We ran r2SCAN+rVV10 on rhombohedral K3Ag3P2 in R-3m and found that its energy of formation is -0.39 eV per atom.
We ran r²SCAN on orthorhombic Ag8In4Ga in Pmm2 and found that its reflectance (450 nm) is 75 %, its reflectance (550 nm) is 80 %, its reflectance (633 nm) is 82 % and its reflectance (650 nm) is 83 %.
When trigonal LiTlCuF6 in P-31c is calculated with r²SCAN, the electron mass (in the ab plane) is 6.6 m_e and the electron mass (along c) is 16 m_e.
We ran r²SCAN on Sr2Rh4Sn3Sb in P-4m2 and found that its energy of formation is -0.70 eV per atom.